crystal  case  theory  remark  result
polar orthorhombic (Pca21) ZrO2 with Al on 3.12% of the cation sites and F on 1.56% of the anion sites  stress-free, one quasi-random Zr31AlO63F cell, uniform polarization reversal through the tetragonal structure  r2SCAN+rVV10  -  volume per cation at the transition state 33.95 Å³; computed energy band gap (at the transition state) 4.57 eV
polar o-ZrO2 with 6.25% of the cations replaced by Sc and 1.56% of the O sites left vacant as compensation  (111) film, εxx = εyy = +3%, single SQS cell (Zr30Sc2O63)  r2SCAN+rVV10  the polar phase is strongly distorted  V per cation 34.94 Å³; average anion off-centring along the polar direction, relative to the fluorite sites 0.208 Å; mean biaxial stress (tension positive) 7.2 GPa
Pb-doped orthorhombic Pbcn Hf0.5Zr0.5O2 with 3.12% of cation sites doped and charge-compensating O vacancies on 1.56% of O sites  fully relaxed, single Zr16Hf15PbO63 SQS  r2SCAN+rVV10  -  V per cation 36.60 Å³
polar orthorhombic (Pca21) HfO2 with Si on 6.25% of the cation sites  (111) film at +2% biaxial strain, one quasi-random Hf30Si2O64 cell, uniform polarization reversal through the tetragonal structure  r2SCAN+rVV10  the polar phase is strongly distorted; the tetragonal structure is distorted  volume per cation at the transition state 33.60 Å³; computed energy band gap (at the transition state) 4.92 eV
polar o-ZrO2 with 6.25% of the cations replaced by Gd and 1.56% of the O sites left vacant as compensation  film orientation (001), biaxial strain -3%, one Zr30Gd2O63 SQS, switching path: uniform, via tetragonal  r2SCAN+rVV10  4f levels left out  volume per cation at the transition state 33.00 Å³; computed energy band gap (at the transition state) 4.19 eV
polar orthorhombic (Pca21) Hf0.25Zr0.75O2 with Ce on 6.25% of the cation sites  stress-free, one quasi-random Zr23Hf7Ce2O64 cell, uniform polarization reversal with the polar and spacer layers swapping roles  r2SCAN+rVV10  the band's highest image may be no saddle; another path to the same state is lower  volume per cation at the transition state 37.10 Å³; computed energy band gap (at the transition state) 2.51 eV
polar o-ZrO2 with 3.12% of the cations replaced by Mg and 1.56% of the O sites left vacant as compensation  film orientation (001), biaxial strain 0%, one Zr31MgO63 SQS, switching path: uniform, via tetragonal  r2SCAN+rVV10  -  volume per cation at the transition state 33.90 Å³; computed energy band gap (at the transition state) 4.36 eV
layered hexagonal Al0.83Sc0.17N doped with 16.7 cat% La, held flat  fully relaxed, single Al32Sc8La8N48 SQS  r2SCAN+rVV10  -  V per cation 24.32 Å³; c/a ratio 1.289
antipolar orthorhombic (Pbca) ZrO2 doped with 6.25 cat.% Ni, charge-compensated by oxygen vacancies on 3.12% of the O sites  fully relaxed, single Zr30Ni2O62 SQS  r2SCAN+rVV10  -  V per cation 33.54 Å³; net spin magnetic moment of the simulation cell, parallel initial spins 4 μB
Ga-doped zinc-blende Al0.83Sc0.17N (16.7% of cations replaced)  fully relaxed, single Al32Sc8Ga8N48 SQS  r2SCAN+rVV10  -  V per cation 22.31 Å³
wurtzite AlN with B on 8.33% of the cation sites  (0001) film at 0% biaxial strain, one quasi-random Al44B4N48 cell  r2SCAN+rVV10  -  V per cation 19.91 Å³; c/a ratio 1.603; mean internal coordinate u 0.3816; mean biaxial stress (tension positive) -0.1 GPa
layered hexagonal AlN doped with 8.33 cat% In, held flat  fully relaxed, single Al44In4N48 SQS  r2SCAN+rVV10  -  V per cation 20.23 Å³; c/a ratio 1.273
Al/Si co-doped ZrO2 (12.5/6.25 cat.%, antipolar o-phase, Pbca) with 3.12% of its O sites vacant for charge balance  fully relaxed, single Zr26Al4Si2O62 SQS  r2SCAN+rVV10  -  V per cation 32.44 Å³
wurtzite AlN with In on 33.3% of the cation sites  (0001) film at -2% biaxial strain, one quasi-random Al32In16N48 cell  r2SCAN+rVV10  -  V per cation 23.12 Å³; c/a ratio 1.665; mean internal coordinate u 0.3736; mean biaxial stress (tension positive) -8.4 GPa
polar orthorhombic (Pca21) Hf0.5Zr0.5O2 with Y on 6.25% of the cation sites and Ta on 6.25% of the cation sites  zero stress, one Hf14Zr14Y2Ta2O64 SQS supercell, coherent switching, oxygen moving across the cation planes, Pbcm pathway  r2SCAN+rVV10  -  volume per cation at the transition state 32.87 Å³; computed energy band gap (at the transition state) 4.19 eV
Al/Gd co-doped ZrO2 (6.25/6.25 cat.%, antipolar o-phase, Pbca) with 3.12% of its O sites vacant for charge balance  fully relaxed, single Zr28Al2Gd2O62 SQS  r2SCAN+rVV10  -  V per cation 33.64 Å³